DFT results

HSE06 with spin–orbit coupling gives the GaSb<sub>0.875</sub>As<sub>0.125</sub>–AlAs heterointerface, pseudomorphic on In<sub>0.4375</sub>Ga<sub>0.5625</sub>As(001) an electron barrier from GaSb0.875As0.125 into AlAs of -0.258 eV, a hole barrier from GaSb0.875As0.125 into AlAs of 1.29 eV, a theoretical E<sub>g</sub>(GaSb0.875As0.125) of 0.678 eV and a theoretical E<sub>g</sub>(AlAs) of 1.71 eV.
HSE06 with spin–orbit coupling predicts that In0.375Ga0.625As0.8125Sb0.1875/AlAs0.5Sb0.5 on InP(001) has an electron barrier from In<sub>0.375</sub>Ga<sub>0.625</sub>As<sub>0.8125</sub>Sb<sub>0.1875</sub> into AlAs<sub>0.5</sub>Sb<sub>0.5</sub> of 0.804 eV, a hole barrier from In<sub>0.375</sub>Ga<sub>0.625</sub>As<sub>0.8125</sub>Sb<sub>0.1875</sub> into AlAs<sub>0.5</sub>Sb<sub>0.5</sub> of 0.257 eV, a theoretical E<sub>g</sub>(In<sub>0.375</sub>Ga<sub>0.625</sub>As<sub>0.8125</sub>Sb<sub>0.1875</sub>) of 0.505 eV and a theoretical E<sub>g</sub>(AlAs<sub>0.5</sub>Sb<sub>0.5</sub>) of 1.57 eV.
HSE06 with spin–orbit coupling gives the InSb<sub>0.125</sub>As<sub>0.875</sub>–AlSb heterointerface, pseudomorphic on AlAs<sub>0.25</sub>Sb<sub>0.75</sub>(001) an electron barrier from InSb0.125As0.875 into AlSb of 1.28 eV, a hole barrier from InSb0.125As0.875 into AlSb of -0.0776 eV, a theoretical E<sub>g</sub>(InSb0.125As0.875) of 0.138 eV and a theoretical E<sub>g</sub>(AlSb) of 1.34 eV.
HSE06 with spin–orbit coupling gives the Sn<sub>0.125</sub>Si<sub>0.875</sub>–Si heterointerface, pseudomorphic on Si<sub>0.375</sub>Ge<sub>0.625</sub>(001) an electron barrier from Sn0.125Si0.875 into Si of -0.283 eV, a hole barrier from Sn0.125Si0.875 into Si of 0.164 eV, a theoretical E<sub>g</sub>(Sn0.125Si0.875) of 0.830 eV and a theoretical E<sub>g</sub>(Si) of 0.711 eV.
HSE06 with spin–orbit coupling predicts that the In<sub>0.5</sub>Al<sub>0.3125</sub>Ga<sub>0.1875</sub>As–In<sub>0.9375</sub>Al<sub>0.0625</sub>As<sub>0.9375</sub>Sb<sub>0.0625</sub> heterointerface, pseudomorphic on InP(001) has an electron barrier from In<sub>0.5</sub>Al<sub>0.3125</sub>Ga<sub>0.1875</sub>As into In<sub>0.9375</sub>Al<sub>0.0625</sub>As<sub>0.9375</sub>Sb<sub>0.0625</sub> of -0.395 eV, a hole barrier from In<sub>0.5</sub>Al<sub>0.3125</sub>Ga<sub>0.1875</sub>As into In<sub>0.9375</sub>Al<sub>0.0625</sub>As<sub>0.9375</sub>Sb<sub>0.0625</sub> of -0.372 eV, a theoretical E<sub>g</sub>(In<sub>0.5</sub>Al<sub>0.3125</sub>Ga<sub>0.1875</sub>As) of 1.11 eV and a theoretical E<sub>g</sub>(In<sub>0.9375</sub>Al<sub>0.0625</sub>As<sub>0.9375</sub>Sb<sub>0.0625</sub>) of 0.348 eV.
HSE06 with spin–orbit coupling predicts that the Ga<sub>0.5625</sub>In<sub>0.4375</sub>As–Al<sub>0.6875</sub>In<sub>0.3125</sub>P heterointerface, pseudomorphic on GaAs(001) has an electron barrier from Ga0.5625In0.4375As into Al0.6875In0.3125P of 0.362 eV, a hole barrier from Ga0.5625In0.4375As into Al0.6875In0.3125P of 0.940 eV, a theoretical E<sub>g</sub>(Ga0.5625In0.4375As) of 0.784 eV and a theoretical E<sub>g</sub>(Al0.6875In0.3125P) of 2.09 eV.
HSE06 with spin–orbit coupling gives Zn0.125Cd0.875Se/ZnSe0.5Te0.5 on Zn0.25Cd0.75Se(001) an electron barrier from Zn<sub>0.125</sub>Cd<sub>0.875</sub>Se into ZnSe<sub>0.5</sub>Te<sub>0.5</sub> of 0.913 eV, a hole barrier from Zn<sub>0.125</sub>Cd<sub>0.875</sub>Se into ZnSe<sub>0.5</sub>Te<sub>0.5</sub> of -0.515 eV, a theoretical E<sub>g</sub>(Zn<sub>0.125</sub>Cd<sub>0.875</sub>Se) of 1.44 eV and a theoretical E<sub>g</sub>(ZnSe<sub>0.5</sub>Te<sub>0.5</sub>) of 1.83 eV.
HSE06 with spin–orbit coupling gives the GaSb<sub>0.75</sub>As<sub>0.25</sub>–AlAs heterointerface, pseudomorphic on In<sub>0.3</sub>Ga<sub>0.7</sub>As(001) an electron barrier from GaSb0.75As0.25 into AlAs of -0.172 eV, a hole barrier from GaSb0.75As0.25 into AlAs of 1.28 eV, a theoretical E<sub>g</sub>(GaSb0.75As0.25) of 0.696 eV and a theoretical E<sub>g</sub>(AlAs) of 1.81 eV.
HSE06 with spin–orbit coupling predicts that the Cd<sub>0.3125</sub>Hg<sub>0.6875</sub>Te–Hg<sub>0.1875</sub>Zn<sub>0.5</sub>Cd<sub>0.3125</sub>Te heterointerface, pseudomorphic on CdTe(110) has an electron barrier from Cd0.3125Hg0.6875Te into Hg0.1875Zn0.5Cd0.3125Te of 0.570 eV, a hole barrier from Cd0.3125Hg0.6875Te into Hg0.1875Zn0.5Cd0.3125Te of 0.167 eV, a theoretical E<sub>g</sub>(Cd0.3125Hg0.6875Te) of 0.107 eV and a theoretical E<sub>g</sub>(Hg<sub>0.1875</sub>Zn<sub>0.5</sub>Cd<sub>0.3125</sub>Te) of 0.843 eV.
HSE06 with spin–orbit coupling gives Si/Si0.375Ge0.625 on Si0.9375Sn0.0625(001) an electron barrier from Si into Si<sub>0.375</sub>Ge<sub>0.625</sub> of 0.423 eV, a hole barrier from Si into Si<sub>0.375</sub>Ge<sub>0.625</sub> of -0.497 eV, a theoretical E<sub>g</sub>(Si) of 0.918 eV and a theoretical E<sub>g</sub>(Si<sub>0.375</sub>Ge<sub>0.625</sub>) of 0.844 eV.
HSE06 with spin–orbit coupling gives Al0.8125Ga0.1875As0.3125P0.6875/ZnSe on Ge(110) (remark: this method failed a lab check: barrier for electrons) an electron barrier from Al<sub>0.8125</sub>Ga<sub>0.1875</sub>As<sub>0.3125</sub>P<sub>0.6875</sub> into ZnSe of -0.0720 eV.
HSE06 with spin–orbit coupling gives InAs0.3125P0.6875/Si0.125Ge0.75Sn0.125 on In0.875Ga0.125P(110) (remark: this method failed a lab check: barrier for electrons) an electron barrier from InAs<sub>0.3125</sub>P<sub>0.6875</sub> into Si<sub>0.125</sub>Ge<sub>0.75</sub>Sn<sub>0.125</sub> of -0.0171 eV.
HSE06 with spin–orbit coupling predicts that the CdTe<sub>0.875</sub>Se<sub>0.125</sub>–Cd<sub>0.375</sub>Zn<sub>0.625</sub>Te heterointerface, pseudomorphic on MgTe(110) has an electron barrier from CdTe0.875Se0.125 into Cd0.375Zn0.625Te of 0.230 eV, a hole barrier from CdTe0.875Se0.125 into Cd0.375Zn0.625Te of -0.121 eV, a theoretical E<sub>g</sub>(CdTe0.875Se0.125) of 1.17 eV and a theoretical E<sub>g</sub>(Cd0.375Zn0.625Te) of 1.28 eV.
HSE06 with spin–orbit coupling gives Ge/Si0.6875Ge0.1875Sn0.125 on Si0.1875Ge0.8125(110) an electron barrier from Ge into Si<sub>0.6875</sub>Ge<sub>0.1875</sub>Sn<sub>0.125</sub> of -0.238 eV, a hole barrier from Ge into Si<sub>0.6875</sub>Ge<sub>0.1875</sub>Sn<sub>0.125</sub> of 0.396 eV, a theoretical E<sub>g</sub>(Ge) of 0.662 eV and a theoretical E<sub>g</sub>(Si<sub>0.6875</sub>Ge<sub>0.1875</sub>Sn<sub>0.125</sub>) of 0.821 eV.
HSE06 with spin–orbit coupling predicts that the InAs–AlSb<sub>0.9375</sub>As<sub>0.0625</sub> heterointerface, pseudomorphic on GaSb(110) has an electron barrier from InAs into AlSb0.9375As0.0625 of 1.41 eV, a hole barrier from InAs into AlSb0.9375As0.0625 of -0.184 eV, a theoretical E<sub>g</sub>(InAs) of 0.253 eV and a theoretical E<sub>g</sub>(AlSb0.9375As0.0625) of 1.48 eV.
a dielectric-dependent hybrid with spin–orbit coupling predicts that the β-Ga<sub>2</sub>O<sub>3</sub>–β-AlGaO<sub>3</sub> heterointerface, pseudomorphic on β-Ga<sub>2</sub>O<sub>3</sub>(−201) has an electron barrier from β-Ga<sub>2</sub>O<sub>3</sub> into β-AlGaO<sub>3</sub> of 0.850 eV, a theoretical E<sub>g</sub>(β-Ga<sub>2</sub>O<sub>3</sub>) of 5.05 eV and a theoretical E<sub>g</sub>(β-AlGaO<sub>3</sub>) of 6.05 eV.
HSE06 with spin–orbit coupling gives the GaAs–Ga<sub>0.875</sub>Al<sub>0.125</sub>As heterointerface, pseudomorphic on GaAs(001) an electron barrier from GaAs into Ga0.875Al0.125As of 0.0614 eV, a hole barrier from GaAs into Ga0.875Al0.125As of 0.0738 eV, a theoretical E<sub>g</sub>(GaAs) of 1.30 eV and a theoretical E<sub>g</sub>(Ga0.875Al0.125As) of 1.44 eV.
HSE06 with spin–orbit coupling gives the Ge–Ge<sub>0.0625</sub>Si<sub>0.9375</sub> heterointerface, pseudomorphic on Si<sub>0.03</sub>Ge<sub>0.97</sub>(001) an electron barrier from Ge into Ge0.0625Si0.9375 of -0.720 eV, a hole barrier from Ge into Ge0.0625Si0.9375 of 0.494 eV, a theoretical E<sub>g</sub>(Ge) of 0.715 eV and a theoretical E<sub>g</sub>(Ge0.0625Si0.9375) of 0.489 eV.
HSE06 with spin–orbit coupling gives the In<sub>0.5625</sub>Al<sub>0.0625</sub>Ga<sub>0.375</sub>As–Al<sub>0.4375</sub>In<sub>0.5625</sub>As heterointerface, pseudomorphic on InP(001) an electron barrier from In0.5625Al0.0625Ga0.375As into Al0.4375In0.5625As of 0.408 eV, a hole barrier from In0.5625Al0.0625Ga0.375As into Al0.4375In0.5625As of 0.193 eV, a theoretical E<sub>g</sub>(In<sub>0.5625</sub>Al<sub>0.0625</sub>Ga<sub>0.375</sub>As) of 0.691 eV and a theoretical E<sub>g</sub>(Al0.4375In0.5625As) of 1.29 eV.
HSE06 with spin–orbit coupling predicts that In0.5Ga0.5As/InP on In0.375Ga0.625As(001) has an electron barrier from In<sub>0.5</sub>Ga<sub>0.5</sub>As into InP of 0.256 eV, a hole barrier from In<sub>0.5</sub>Ga<sub>0.5</sub>As into InP of 0.439 eV, a theoretical E<sub>g</sub>(In<sub>0.5</sub>Ga<sub>0.5</sub>As) of 0.708 eV and a theoretical E<sub>g</sub>(InP) of 1.40 eV.
HSE06 with spin–orbit coupling gives the InAs–Al<sub>0.625</sub>Ga<sub>0.375</sub>As<sub>0.4375</sub>Sb<sub>0.5625</sub> heterointerface, pseudomorphic on Al<sub>0.625</sub>Ga<sub>0.375</sub>As<sub>0.4375</sub>Sb<sub>0.5625</sub>(001) an electron barrier from InAs into Al<sub>0.625</sub>Ga<sub>0.375</sub>As<sub>0.4375</sub>Sb<sub>0.5625</sub> of 1.23 eV, a hole barrier from InAs into Al<sub>0.625</sub>Ga<sub>0.375</sub>As<sub>0.4375</sub>Sb<sub>0.5625</sub> of -0.0647 eV, a theoretical E<sub>g</sub>(InAs) of 0.319 eV and a theoretical E<sub>g</sub>(Al<sub>0.625</sub>Ga<sub>0.375</sub>As<sub>0.4375</sub>Sb<sub>0.5625</sub>) of 1.49 eV.
HSE06 with spin–orbit coupling predicts that the Ga0.75In0.25As–Ga0.3125In0.6875P heterointerface, pseudomorphic on Ga0.75In0.25As(001) has an electron barrier from Ga0.75In0.25As into Ga0.3125In0.6875P of 0.276 eV, a hole barrier from Ga0.75In0.25As into Ga0.3125In0.6875P of 0.443 eV, a theoretical E<sub>g</sub>(Ga0.75In0.25As) of 0.883 eV and a theoretical E<sub>g</sub>(Ga0.3125In0.6875P) of 1.60 eV.
HSE06 with spin–orbit coupling gives the In<sub>0.375</sub>Ga<sub>0.625</sub>As<sub>0.875</sub>Sb<sub>0.125</sub>–Al<sub>0.75</sub>Ga<sub>0.25</sub>As<sub>0.3125</sub>Sb<sub>0.6875</sub> heterointerface, pseudomorphic on InP(001) an electron barrier from In<sub>0.375</sub>Ga<sub>0.625</sub>As<sub>0.875</sub>Sb<sub>0.125</sub> into Al<sub>0.75</sub>Ga<sub>0.25</sub>As<sub>0.3125</sub>Sb<sub>0.6875</sub> of 0.901 eV, a hole barrier from In<sub>0.375</sub>Ga<sub>0.625</sub>As<sub>0.875</sub>Sb<sub>0.125</sub> into Al<sub>0.75</sub>Ga<sub>0.25</sub>As<sub>0.3125</sub>Sb<sub>0.6875</sub> of -0.110 eV, a theoretical E<sub>g</sub>(In<sub>0.375</sub>Ga<sub>0.625</sub>As<sub>0.875</sub>Sb<sub>0.125</sub>) of 0.502 eV and a theoretical E<sub>g</sub>(Al<sub>0.75</sub>Ga<sub>0.25</sub>As<sub>0.3125</sub>Sb<sub>0.6875</sub>) of 1.29 eV.
HSE06 with spin–orbit coupling gives the Cd<sub>0.6875</sub>Zn<sub>0.3125</sub>Se–Mg<sub>0.75</sub>Cd<sub>0.25</sub>Se heterointerface, pseudomorphic on InP(001) an electron barrier from Cd0.6875Zn0.3125Se into Mg0.75Cd0.25Se of 0.713 eV, a hole barrier from Cd0.6875Zn0.3125Se into Mg0.75Cd0.25Se of 0.585 eV, a theoretical E<sub>g</sub>(Cd0.6875Zn0.3125Se) of 1.56 eV and a theoretical E<sub>g</sub>(Mg0.75Cd0.25Se) of 2.85 eV.
HSE06 with spin–orbit coupling predicts that the In<sub>0.3125</sub>Ga<sub>0.6875</sub>As<sub>0.75</sub>P<sub>0.25</sub>–Al<sub>0.5625</sub>In<sub>0.4375</sub>P heterointerface, pseudomorphic on GaAs(001) has an electron barrier from In0.3125Ga0.6875As0.75P0.25 into Al0.5625In0.4375P of 0.227 eV, a hole barrier from In0.3125Ga0.6875As0.75P0.25 into Al0.5625In0.4375P of 0.788 eV, a theoretical E<sub>g</sub>(In<sub>0.3125</sub>Ga<sub>0.6875</sub>As<sub>0.75</sub>P<sub>0.25</sub>) of 1.16 eV and a theoretical E<sub>g</sub>(Al0.5625In0.4375P) of 2.18 eV.
HSE06 with spin–orbit coupling predicts that the In<sub>0.375</sub>Ga<sub>0.625</sub>As<sub>0.625</sub>P<sub>0.375</sub>–Al<sub>0.5625</sub>In<sub>0.4375</sub>P heterointerface, pseudomorphic on GaAs<sub>0.9375</sub>P<sub>0.0625</sub>(001) has an electron barrier from In0.375Ga0.625As0.625P0.375 into Al0.5625In0.4375P of 0.185 eV, a hole barrier from In0.375Ga0.625As0.625P0.375 into Al0.5625In0.4375P of 0.742 eV, a theoretical E<sub>g</sub>(In<sub>0.375</sub>Ga<sub>0.625</sub>As<sub>0.625</sub>P<sub>0.375</sub>) of 1.26 eV and a theoretical E<sub>g</sub>(Al0.5625In0.4375P) of 2.18 eV.
HSE06 with spin–orbit coupling predicts that In0.875Ga0.125As0.4375P0.5625/In0.9375Ga0.0625P on InP(001) has an electron barrier from In<sub>0.875</sub>Ga<sub>0.125</sub>As<sub>0.4375</sub>P<sub>0.5625</sub> into In<sub>0.9375</sub>Ga<sub>0.0625</sub>P of 0.194 eV, a hole barrier from In<sub>0.875</sub>Ga<sub>0.125</sub>As<sub>0.4375</sub>P<sub>0.5625</sub> into In<sub>0.9375</sub>Ga<sub>0.0625</sub>P of 0.232 eV, a theoretical E<sub>g</sub>(In<sub>0.875</sub>Ga<sub>0.125</sub>As<sub>0.4375</sub>P<sub>0.5625</sub>) of 0.939 eV and a theoretical E<sub>g</sub>(In<sub>0.9375</sub>Ga<sub>0.0625</sub>P) of 1.36 eV.
HSE06 with spin–orbit coupling gives the CdTe–Zn<sub>0.3125</sub>Cd<sub>0.1875</sub>Mg<sub>0.5</sub>Te heterointerface, pseudomorphic on CdTe(001) an electron barrier from CdTe into Zn<sub>0.3125</sub>Cd<sub>0.1875</sub>Mg<sub>0.5</sub>Te of 0.591 eV, a hole barrier from CdTe into Zn<sub>0.3125</sub>Cd<sub>0.1875</sub>Mg<sub>0.5</sub>Te of 0.231 eV, a theoretical E<sub>g</sub>(CdTe) of 1.27 eV and a theoretical E<sub>g</sub>(Zn<sub>0.3125</sub>Cd<sub>0.1875</sub>Mg<sub>0.5</sub>Te) of 2.09 eV.
HSE06 with spin–orbit coupling gives the Zn<sub>0.8125</sub>Cd<sub>0.1875</sub>S<sub>0.0625</sub>Se<sub>0.9375</sub>–ZnSe heterointerface, pseudomorphic on GaAs(001) an electron barrier from Zn<sub>0.8125</sub>Cd<sub>0.1875</sub>S<sub>0.0625</sub>Se<sub>0.9375</sub> into ZnSe of 0.194 eV, a hole barrier from Zn<sub>0.8125</sub>Cd<sub>0.1875</sub>S<sub>0.0625</sub>Se<sub>0.9375</sub> into ZnSe of 0.0133 eV, a theoretical E<sub>g</sub>(Zn<sub>0.8125</sub>Cd<sub>0.1875</sub>S<sub>0.0625</sub>Se<sub>0.9375</sub>) of 2.11 eV and a theoretical E<sub>g</sub>(ZnSe) of 2.32 eV.
HSE06 with spin–orbit coupling predicts that the In<sub>0.1875</sub>Ga<sub>0.8125</sub>As<sub>0.3125</sub>Sb<sub>0.6875</sub>–Ga<sub>0.25</sub>Al<sub>0.75</sub>Sb heterointerface, pseudomorphic on InAs(001) has an electron barrier from In0.1875Ga0.8125As0.3125Sb0.6875 into Ga0.25Al0.75Sb of 0.752 eV, a hole barrier from In0.1875Ga0.8125As0.3125Sb0.6875 into Ga0.25Al0.75Sb of 0.221 eV, a theoretical E<sub>g</sub>(In<sub>0.1875</sub>Ga<sub>0.8125</sub>As<sub>0.3125</sub>Sb<sub>0.6875</sub>) of 0.340 eV and a theoretical E<sub>g</sub>(Ga0.25Al0.75Sb) of 1.31 eV.
HSE06 with spin–orbit coupling predicts that the Ge–Si heterointerface, pseudomorphic on Si<sub>0.1875</sub>Ge<sub>0.8125</sub>(110) has an electron barrier from Ge into Si of -0.431 eV, a hole barrier from Ge into Si of 0.662 eV, a theoretical E<sub>g</sub>(Ge) of 0.662 eV and a theoretical E<sub>g</sub>(Si) of 0.894 eV. Measurements on the interface of Si with Ge find a conduction band offset of 0.26 eV (in size, capacitance-voltage) and a valence band offset of 0.83 eV (in size, film, Ge pseudomorphically strained on Si, X-ray photoelectron spectroscopy).
HSE06 with spin–orbit coupling predicts that the Ga<sub>0.0625</sub>In<sub>0.9375</sub>As–In<sub>0.5625</sub>Al<sub>0.4375</sub>As<sub>0.375</sub>Sb<sub>0.625</sub> heterointerface, pseudomorphic on In<sub>0.875</sub>Al<sub>0.125</sub>As(001) has an electron barrier from Ga0.0625In0.9375As into In0.5625Al0.4375As0.375Sb0.625 of 0.926 eV, a hole barrier from Ga0.0625In0.9375As into In0.5625Al0.4375As0.375Sb0.625 of -0.369 eV, a theoretical E<sub>g</sub>(Ga0.0625In0.9375As) of 0.322 eV and a theoretical E<sub>g</sub>(In<sub>0.5625</sub>Al<sub>0.4375</sub>As<sub>0.375</sub>Sb<sub>0.625</sub>) of 0.880 eV.